Crystal  Space group  System  Method  Result  expt.
Bi1 F6 V1  R-3, no. 148  -  DFT-PBEsol  density of states within about 0.2 eV of the Fermi level 0.949 states/eV per atom; spin polarisation near the Fermi level 100 %; largest spin moment on one atom 1.708 μB  -
Ni2 Si3 V1  R3m, no. 160  -  DFT-PBEsol  density of states within about 0.2 eV of the Fermi level 0.584 states/eV per atom  -
Pt1 Rh1 Si2 Sr2  P-4m2, no. 115  -  vdW-DF3-opt2  density of states within about 0.2 eV of the Fermi level 0.398 states/eV per atom  -
Ga2 Ge1 Ru2  P-3m1, no. 164  cell parameters taken from Co₂Ga₂Ge  DFT (LDA)  density of states within about 0.2 eV of the Fermi level 0.416 states/eV per atom  -
Ga1 Se2 Y3  Immm, no. 71  under 1.5 GPa pressure  DFT-PBEsol  density of states within about 0.2 eV of the Fermi level 0.227 states/eV per atom  -
C38-type MnAlGe  -  -  PBEsol+SOC  density of states within about 0.2 eV of the Fermi level 0.563 states/eV per atom; largest spin moment on one atom 1.793 μB; largest orbital moment on one atom, in size 0.020 μB  ordered moment = 1.7 μB (Cu2Sb type, for Mn, M(I) site)
Ga1 Ni5 P1  P4/mmm, no. 123  biaxially strained by +2% in the (100) plane  HSE03  density of states within about 0.2 eV of the Fermi level 0.114 states/eV per atom; energy relative to the unstrained cell 7.757 meV/atom; mean in-plane stress, positive in tension 5.167 GPa  -
Ge1 In1 P1  P6₃mc, no. 186  biaxially strained by -1.5% in the (11-20) plane  hybrid DFT (HSE06)  density of states within about 0.2 eV of the Fermi level 0.332 states/eV per atom  -
Ga1 O1 Y3  Pm-3m, no. 221  -  PBEsol+SOC  density of states within about 0.2 eV of the Fermi level 0.519 states/eV per atom  -
YbPt2  Fd-3m  -  hybrid DFT (HSE06)  density of states within about 0.2 eV of the Fermi level 0.573 states/eV per atom  -
Ni3In2  P-3m1  -  PBEsol+SOC  density of states within about 0.2 eV of the Fermi level 0.815 states/eV per atom  -
MgYAg2  P4/mmm  -  optB88-vdW  density of states within about 0.2 eV of the Fermi level 0.619 states/eV per atom; mean Fermi velocity 5.314 10⁵ m/s  -
3R-NbS₂  -  under 1 GPa pressure  r²SCAN+D3(BJ)  density of states within about 0.2 eV of the Fermi level 0.915 states/eV per atom; mean Fermi velocity 2.254 10⁵ m/s  -
Co1 Ir1 Ru4  P3m1, no. 156  uniaxially strained by -1.6% along [11-20]  BEEF-vdW  density of states within about 0.2 eV of the Fermi level 0.983 states/eV per atom; spin polarisation near the Fermi level -1.84 %; largest spin moment on one atom 1.485 μB; energy relative to the unstrained cell 5.341 meV/atom; uniaxial stress, positive in tension -7.780 GPa  -
Ag1 Ga2 In1 Sc4  R-3m, no. 166  under 8 GPa pressure  DFT (r2SCAN)  density of states within about 0.2 eV of the Fermi level 0.717 states/eV per atom  -
Ca4 Se3  R-3m, no. 166  biaxially strained by +0.5% in the (11-20) plane  DFT (r2SCAN)  density of states within about 0.2 eV of the Fermi level 0.140 states/eV per atom; energy relative to the unstrained cell 0.323 meV/atom; mean in-plane stress, positive in tension 0.421 GPa  -